Calculated properties

## LiScAs2O7 in C2
r2SCAN with spin–orbit coupling results
electronic band gap at the r2SCAN+SOC level: 4.65 eV

## RaLa2H8 in Immm
r2SCAN with spin–orbit coupling results
electronic band gap at the r2SCAN+SOC level: 2.01 eV

## PdSnS4 in C2/m
r2SCAN with spin–orbit coupling results
electronic band gap at the r2SCAN+SOC level: 0.69 eV

## ZnAu2(CN)8·8H2O in P-1
r2SCAN with spin–orbit coupling results
electronic band gap at the r2SCAN+SOC level: 4.00 eV

## Ba2SiS8O28 in P21/c
r2SCAN with spin–orbit coupling results
electronic band gap at the r2SCAN+SOC level: 5.94 eV

## LiTlZnSe2 in C2/m
r2SCAN with spin–orbit coupling results
electronic band gap at the r2SCAN+SOC level: 1.72 eV

## Li3NbO4 in Pmn2_1
r2SCAN with spin–orbit coupling results
electronic band gap at the r2SCAN+SOC level: 5.77 eV

## C16H12N2O5Zn in P2_1
r2SCAN with spin–orbit coupling results
electronic band gap at the r2SCAN+SOC level: 2.94 eV